DFT results

According to B2GP-PLYP-D3(BJ)//ωB97X-D3(BJ), the gas-phase dissociative electron attachment e⁻ + n-C6H14 → CH3CH2CHCH2CH2CH3⁻ + H (parent molecule: hexane) (remark: not checked against measurements) has a thermochemical threshold energy at 0 K of 4.17 eV. According to ωB97M-V//ωB97X-D3(BJ), the gas-phase dissociative ionization e⁻ + InMe2(vinyl) → InMe2⁺ + C2H3 + 2 e⁻ (remark: not checked against measurements) has a thermochemical threshold energy at 0 K of 8.91 eV. At the B2GP-PLYP-D3(BJ)//ωB97X-D3(BJ) level, the gas-phase dissociative electron attachment e⁻ + Ir(CO)(CNMe) → Ir(CNMe)⁻ + CO (CNMe: methyl isocyanide) (remark: not checked against measurements; includes a large, rough spin-orbit shift) shows a thermochemical threshold energy at 0 K of 1.24 eV. At the PBE0-D3(BJ)//ωB97X-D3(BJ) level, the gas-phase dissociative ionization e⁻ + GeH2(vinyl) → GeH(vinyl) + H⁺ + 2 e⁻ (remark: not checked against measurements) shows a thermochemical threshold energy at 0 K of 15.97 eV. According to CCSD(T)//ωB97X-D3(BJ), the gas-phase dissociative electron attachment e⁻ + TiCpH3 → TiH3 + Cp⁻ (remark: not checked against measurements; some of this molecule's thresholds have a large triples correction) has a thermochemical threshold energy at 0 K of 2.46 eV. According to CCSD(T)//ωB97X-D3(BJ), dissociative electron attachment to gas-phase VCl<sub>3</sub>(SH) yielding VCl<sub>2</sub>(SH)⁻ + Cl (remark: not checked against measurements; a large triples correction) has a thermochemical threshold energy at 0 K of 0.82 eV. At the CCSD(T)//ωB97X-D3(BJ) level, the gas-phase dissociative ionization e⁻ + InMe3(NH3) → InMe3 + NH3⁺ + 2 e⁻ (remark: not checked against measurements) shows a thermochemical threshold energy at 0 K of 10.78 eV. At the B2GP-PLYP-D3(BJ)//ωB97X-D3(BJ) level, the gas-phase dissociative electron attachment e⁻ + Mg(OMe)2 → Mg(OMe) + OCH3⁻ (remark: not checked against measurements) shows a thermochemical threshold energy at 0 K of 2.54 eV. According to r2SCAN-D4//ωB97X-D3(BJ), the gas-phase ion-pair formation e⁻ + Zn(SiMe3) → Zn⁺ + SiMe3⁻ + e⁻ (remark: not checked against measurements) has a thermochemical threshold energy at 0 K of 9.40 eV. At the r2SCAN-D4//ωB97X-D3(BJ) level, the gas-phase dissociative electron attachment e⁻ + TiCp2 → TiCp + Cp⁻ (remark: not checked against measurements; a ground state's spin is unsure) shows a thermochemical threshold energy at 0 K of 2.99 eV. At the CCSD(T)//ωB97X-D3(BJ) level, the gas-phase ion-pair formation e⁻ + GaMe(NH2) → GaMe⁺ + NH2⁻ + e⁻ (remark: not checked against measurements) shows a thermochemical threshold energy at 0 K of 9.27 eV. According to ωB97M-V//ωB97X-D3(BJ), the gas-phase dissociative ionization e⁻ + WO(OMe) → W(OMe) + O⁺ + 2 e⁻ (remark: not checked against measurements; a ground state's spin is unsure) has a thermochemical threshold energy at 0 K of 21.26 eV.